Formula  System  Method  Remark  Nuclear quadrupole coupling constant C_Q of ²H [MHz]  η (EFG)
InGaZnO4 in the amorphous phase  H atom (of a hydroxyl; nearest O at 1.055 and 1.41 Å; its O has Ga at 1.84 Å (which has 4 O), In at 2.13 Å (5 O)) at an O vacancy holding two H (charge +2; as one H on metal and a hydroxyl; the missing O was bonded to 3 In; nearest metals In at 2.0 Å, In at 2.1 Å, In at 2.3 Å, Zn at 3.1 Å and In at 3.2 Å)  HSE06 on r²SCAN geometries  such values missed their lab check, which had only other elements; a learned potential made the glass  0.101  0.20